DFT results

Within PBEsol, WC-type MoN (P-6m2) (+1.6% biaxial strain in the (0001) plane) is found to have a DOS within ~0.2 eV of E<sub>F</sub> of 0.543 states/eV per atom, a ⟨v<sub>F</sub>⟩ of 6.213 10⁵ m/s, an elastic strain energy of 10.10 meV atom⁻¹ and a mean in-plane stress σ<sub>∥</sub> (positive = tensile) of 10.22 GPa.

FeCoNi (P3m1) (on the lattice of FeCoPd) was studied in r²SCAN, where its DOS within ~0.2 eV of E<sub>F</sub> equals 1.187 states/eV per atom, its ⟨v<sub>F</sub>⟩ equals 2.735 10⁵ m/s, its DOS spin polarization near E<sub>F</sub> equals -76.73 % and its largest atomic spin magnetic moment equals 3.004 μ_B.

MgCo3O4 (Pmm2) (at 10 GPa) was studied in PBE, where its DOS within ~0.2 eV of E<sub>F</sub> equals 0.825 states/eV per atom, its DOS spin polarization near E<sub>F</sub> equals -50.05 % and its largest atomic spin magnetic moment equals 2.240 μ_B.

Within LDA, ZrTiSi<sub>2</sub> (Pmc2<sub>1</sub>) is found to have a DOS within ~0.2 eV of E<sub>F</sub> of 0.300 states/eV per atom.

A15 Ta3Ge (Pm-3n) was studied in r²SCAN, where its DOS within ~0.2 eV of E<sub>F</sub> equals 1.003 states/eV per atom.

Within LDA, VPtS<sub>4</sub> (P2/m) is found to have a DOS within ~0.2 eV of E<sub>F</sub> of 0.440 states/eV per atom, a DOS spin polarization near E<sub>F</sub> of 72.02 % and a largest atomic spin magnetic moment of 1.008 μ_B.

Within vdW-DF-C09, RhCo<sub>2</sub>Ni (Pmm2) is found to have a DOS within ~0.2 eV of E<sub>F</sub> of 1.065 states/eV per atom, a ⟨v<sub>F</sub>⟩ of 2.617 10⁵ m/s, a DOS spin polarization near E<sub>F</sub> of -31.88 % and a largest atomic spin magnetic moment of 1.762 μ_B.

Within PBEsol, Ni<sub>3</sub>Sn<sub>2</sub>Bi<sub>2</sub> (C2/m) (-0.75% biaxial strain in the (001) plane) is found to have a DOS within ~0.2 eV of E<sub>F</sub> of 0.457 states/eV per atom, an elastic strain energy of 1.001 meV atom⁻¹ and a mean in-plane stress σ<sub>∥</sub> (positive = tensile) of -1.097 GPa.

Within LDA, InAlB<sub>2</sub>N<sub>4</sub> (P-6m2) (remark: doubtful) is found to have a DOS within ~0.2 eV of E<sub>F</sub> of 0.089 states/eV per atom.

Within PBEsol, InAlBi<sub>2</sub> (R3m) (+1.6% biaxial strain in the (0001) plane) (remark: doubtful) is found to have a DOS within ~0.2 eV of E<sub>F</sub> of 0.049 states/eV per atom.

MnFeNi<sub>2</sub> (Pmmm) was studied in PBEsol, where its DOS within ~0.2 eV of E<sub>F</sub> equals 0.958 states/eV per atom, its ⟨v<sub>F</sub>⟩ equals 2.917 10⁵ m/s, its DOS spin polarization near E<sub>F</sub> equals -37.92 % and its largest atomic spin magnetic moment equals 3.125 μ_B.

Within optB88-vdW, AuO2F6 (P-1) (at 2 GPa) is found to have a DOS within ~0.2 eV of E<sub>F</sub> of 0.848 states/eV per atom.

Cu (Fm-3m) (+1.6% biaxial strain in the (001) plane, other dimensions held) was studied in PBE, where its DOS within ~0.2 eV of E<sub>F</sub> equals 0.311 states/eV per atom, its ⟨v<sub>F</sub>⟩ equals 10.79 10⁵ m/s and its mean in-plane stress σ<sub>∥</sub> (positive = tensile) equals 4.248 GPa.

MnFeAgGe (F-43m) was studied in AM05, where its DOS within ~0.2 eV of E<sub>F</sub> equals 0.650 states/eV per atom, its ⟨v<sub>F</sub>⟩ equals 4.102 10⁵ m/s, its DOS spin polarization near E<sub>F</sub> equals -14.47 % and its largest atomic spin magnetic moment equals 3.233 μ_B.

TaVMoSi<sub>6</sub> (P2) was studied in PBEsol, where its DOS within ~0.2 eV of E<sub>F</sub> equals 0.405 states/eV per atom.

GaAlO<sub>3</sub> (Pm-3m) was studied in PBEsol, where its DOS within ~0.2 eV of E<sub>F</sub> equals 0.429 states/eV per atom.